| compound | functional | remark | VBO (film relative to the substrate) [eV] | CBO (film relative to the substrate) [eV] |
|---|---|---|---|---|
| AlInP2(112) [zincblende (110)]/Cu3TaSe4(110) interface | r2SCAN+rVV10 with HSE06 band edges | - | -0.0355 | -0.243 |
| Ho2O3(110)/GaP(110) interface | r2SCAN+rVV10 with HSE06 band edges | 4f levels left out | -2.86 | 0.460 |
| PbTe(100)/NaHF2(01-12) interface | r2SCAN+rVV10 with HSE06 band edges | - | 5.13 | -3.89 |
| La2Hf2O7(110)/NbFeSb(110) interface | r2SCAN+rVV10 with HSE06 band edges | - | -2.98 | 1.67 |
| BaBr2(101)/RbYS2(10-11) interface | r2SCAN+rVV10 with HSE06 band edges | - | -1.94 | 0.0303 |
| KAs(001)/GaAs(110) interface | r2SCAN+rVV10 with HSE06 band edges | - | 1.03 | 1.07 |
| InGaSb2(100) [zincblende (110)]/AgGaTe2(101) interface | r2SCAN+rVV10 with HSE06 band edges | - | 0.496 | -0.451 |
| F-43m HfPdSn(100) on Pm-3m BaSnO3(100) | r2SCAN+rVV10 with HSE06 band edges | - | 2.90 | 0.894 |
| ZnF2(100)/trigonal Si3N4(10-10) interface | r2SCAN+rVV10 with HSE06 band edges | - | -3.25 | -3.24 |
| CsO(010)/AlSb(110) interface | r2SCAN+rVV10 with HSE06 band edges | - | 0.0828 | 1.76 |
| MoSe2(0001)/SiO2(101) (P41212) interface | r2SCAN+rVV10 with HSE06 band edges | - | 4.25 | -1.90 |
| F-43m NbRuSb(100) on P4/nmm LaOF(001) | r2SCAN+rVV10 with HSE06 band edges | - | 3.19 | -2.21 |
| I41/amd GdVO4(100) on I41/amd YPO4(100) | r2SCAN+rVV10 with HSE06 band edges | 4f levels left out | -0.0786 | -3.49 |
| orthorhombic BaTiO3(100)/Ba2TiO4(001) interface | r2SCAN+rVV10 with HSE06 band edges | - | -0.107 | -2.36 |
| Fm-3m NaCl(110) on P42/mnm SnO2(110) | r2SCAN+rVV10 with HSE06 band edges | - | 0.121 | 3.95 |
| F-43m BAs(110) on P3221 SiO2(01-11) | r2SCAN+rVV10 with HSE06 band edges | - | 3.61 | -2.50 |
| cubic ZnS(110)/YAlO3(001) interface | r2SCAN+rVV10 with HSE06 band edges | - | 1.79 | -2.16 |
| Fd-3m Si(111) on Cm ScAl3N4(010) [wurtzite (11-20)] | r2SCAN+rVV10 with HSE06 band edges | - | 2.71 | -1.22 |
| As2O5(100)/ZrCoBi(100) interface | r2SCAN+rVV10 with HSE06 band edges | - | -3.34 | -0.842 |
| CsO(010)/MoSe2(0001) interface | r2SCAN+rVV10 with HSE06 band edges | - | 0.354 | 2.18 |
| R-3m NaInS2(10-11) on R-3m YOF(0001) | r2SCAN+rVV10 with HSE06 band edges | - | 1.46 | -2.40 |
| LiI(100)/LiH(100) interface | r2SCAN+rVV10 with HSE06 band edges | - | -0.858 | 0.143 |
| TaON(100)/Ag2O3(010) interface | r2SCAN+rVV10 with HSE06 band edges | - | 0.464 | 1.84 |
| InAs(110)/SrNb2O6(010) interface | r2SCAN+rVV10 with HSE06 band edges | - | 3.18 | -1.04 |